GaInPAs (space group Pmm2) by GGA-PBEsol -> energy of formation -0.25 eV/atom
NbHf3CN2 (space group Imm2) by r²SCAN -> energy of formation -1.33 eV/atom
RuAg3F7 (space group Cm) by SevenNet-l3i5 (machine-learned potential) -> energy of formation -1.37 eV/atom
IrCs2F6 (space group Fm-3m) by GGA-PBEsol -> energy of formation -2.21 eV/atom
TiWSSe3 (space group C2/m) by r²SCAN+D3(BJ) -> energy of formation -0.89 eV/atom
MoNbPtS6 (space group P3m1) by HSE (remark: doubtful: it includes the strain energy of another functional's geometry) -> energy of formation -0.66 eV/atom
Cu2SiS4 (space group I-42m) by HSE (remark: doubtful: it includes the strain energy of another functional's geometry) -> energy of formation -0.28 eV/atom
Li4TeO5 (space group I4/m) by GGA-PBEsol -> energy of formation -1.79 eV/atom
IrSnS4 (space group P2/m) by r²SCAN+D3(BJ)-ATM -> energy of formation -0.54 eV/atom
Sc5Ru4In (space group P4/mmm) by HSE -> energy of formation -0.74 eV/atom
GaInCu2O4 (space group R-3m) by SevenNet-l3i5 (machine-learned potential) -> energy of formation -1.20 eV/atom
Sc2InGaO6 (space group R3) by r²SCAN -> energy of formation -2.88 eV/atom
CrNa6S4 (space group P6_3mc), spins ferromagnetic by SCAN+rVV10 (remark: doubtful: it includes the strain energy of another functional's geometry) -> energy of formation -1.19 eV/atom
CuAuBrI (space group P3m1) by PET-OMat-S (machine-learned potential) -> energy of formation -0.15 eV/atom
Al2ClBr5 (space group Pm) by rev-vdW-DF2 -> energy of formation -1.28 eV/atom
RuMn3V4 (space group Pmmm) by MACE-MPA-0 (machine-learned potential) -> energy of formation -0.29 eV/atom
Nb2Sn (space group P63/mmc) by HSE (remark: doubtful: it includes the strain energy of another functional's geometry) -> energy of formation -0.09 eV/atom
W2AlNaO8 (space group P-3m1) by LDA (remark: doubtful: it includes the strain energy of another functional's geometry) -> energy of formation -2.61 eV/atom
Al2Au2GeO6 (space group C2/m) by LDA (remark: doubtful: it includes the strain energy of another functional's geometry) -> energy of formation -2.09 eV/atom
Ti2ZrCr2CN4 (space group Imm2) by r²SCAN -> energy of formation -1.30 eV/atom
AlAgPtRh (space group F-43m) by LDA -> energy of formation -0.25 eV/atom
C18H10Cl2O2Te2 (space group P-1) by r²SCAN+D3(BJ)-ATM -> energy of formation -0.10 eV/atom
ZnPt2IrSc4 (space group R-3m) by BEEF-vdW -> energy of formation -0.97 eV/atom
SnRe2S5Te (space group P3m1) by HSE06+D3(BJ) (remark: doubtful: it includes the strain energy of another functional's geometry) -> energy of formation -0.20 eV/atom
NiAg2Cu2Ir2 (space group P1), P1 order with 68% unlike pairs by r²SCAN -> energy of formation 0.33 eV/atom
IrZrSi (space group Pnma) by GGA-PBEsol -> energy of formation -1.17 eV/atom
Ni2AuBi (space group F-43m) by GGA-PBEsol -> energy of formation 0.32 eV/atom
Cu3PdSr4 (space group Pmm2) by GGA-PBEsol -> energy of formation -0.17 eV/atom
Ni5B2 (space group Cmmm) by mBEEF (remark: doubtful: it includes the strain energy of another functional's geometry) -> energy of formation -0.07 eV/atom
TaBiSe4 (space group C2/m) by BEEF-vdW (remark: doubtful: it includes the strain energy of another functional's geometry) -> energy of formation -0.48 eV/atom
Cs2Na2HfS4 (space group C222) by r²SCAN -> energy of formation -1.58 eV/atom
ZrHf3S2Se6 (space group P3m1) by r²SCAN+D3(BJ) -> energy of formation -1.64 eV/atom